| Crystal | Space group | Case | Functional | Remark | Electron effective mass [electron masses] | lab value |
|---|---|---|---|---|---|---|
| K1 La1 O6 Ti2 | Amm2 | - | PBE | - | 0.99 | - |
| ScSbSeTe2 | Cm | - | rev-vdW-DF2 | - | 0.72 | - |
| C2 Na2 Pd1 | P-3m1 | +1% biaxial strain in the (0001) plane | GLLB-SC | - | 0.31 | - |
| ordered AlP0.5As0.5 | R3m | - | r2SCAN | - | 0.32 | - |
| ordered In0.4Al0.6As | R3m | +3% biaxial strain in the (0001) plane, other dimensions held | LAK | - | 0.07 | - |
| S3 Se3 Sn2 Ti1 | P3m1 | +2.4% biaxial strain in the (0001) plane, other dimensions held | r²SCAN+rVV10 | doubtful | 0.43 | - |
| Na1 Rb1 Se1 | F-43m | - | PBE | - | 0.28 | - |
| Hf1 O4 Sn1 | I41/a | on the lattice of SnGeO4 | revTPSS | - | 0.38 | - |
| Ge5 Si7 | Cm | - | PBEsol | doubtful: the gap is so narrow that the bands may be inverted | 0.28 | - |
| W3MoS4Se4 | Pm | +0.75% uniaxial strain along [010] | PBE+D3(BJ) | doubtful | 0.65 | - |
| F2 O2 W1 | Pmc21 | - | rev-vdW-DF2 | doubtful | 0.78 | - |
| chalcopyrite BeSiAs2 | I-42d | - | MS2 | doubtful | 0.32 | - |
| ordered AlP0.25As0.75 | Pmm2 | +2% biaxial strain in the (001) plane | PBEsol+D3(BJ) | - | 0.33 | - |
| wurtzite CdTe | - | +1% biaxial strain in the (0001) plane | revPBE | - | 0.06 | unstrained CdTe (phase not stated): electron mass 0.096 m_e (at Γ) |
| ordered InTe0.25Se0.25S0.5 | P3m1 | - | PBE+D3(BJ) | doubtful: the gap is so narrow that the bands may be inverted | 0.07 | - |
| Al1 Ga1 In1 N3 | P3m1 | - | LDA | - | 0.13 | - |
| diamond (C) | - | -1% biaxial strain in the (001) plane | r2SCAN | - | 0.38 | unstrained C (diamond, Fd-3m): electron mass 0.386 m_e (single crystal, conductivity, time-resolved cyclotron resonance) |
| ReAg2Cl6 | R-3 | - | PBEsol | not the ground state; doubtful | 1.13 | - |
| B1 N1 | P-6m2 | - | GFN1-xTB (tight binding) | doubtful | 1.53 | - |
| O2 Si1 | I4/mmm | at 9 GPa | PBEsol | - | 0.63 | O2 Si1 (amorphous): electron mass 0.5 m_e (film, tunnelling effective mass, thermally grown thin oxide, Fowler-Nordheim tunnelling) |
| ordered CdS0.75Se0.25 | Pm | - | GLLB-SC | - | 0.15 | - |
| C4 Pb1 Si3 | Pmm2 | - | r²SCAN+D3(BJ) | - | 0.30 | - |
| HfZr3O8 | Amm2 | at 15 GPa | PBE | - | 0.79 | - |
| Ga1 Ge2 S5 Sb1 | P3m1 | - | LDA | doubtful: the gap is so narrow that the bands may be inverted | 0.26 | - |